r2SCAN+rVV10 gives the Wulff shape of antipolar orthorhombic (Pbca) ZrO2 (long axis a, with water at a chemical potential of -1.0 eV from a free molecule's energy at 0 K, built from the faces (001), (010), (011), (100), (201), (210), (211)) (remark: not checked against measurements) an area share of the (211) faces of 28 %, an area share of the (100) faces of 8 %, an area share of the (010) faces of 7 %, an area share of the (011) faces of 10 % and an area share of the (201) faces of 8 %.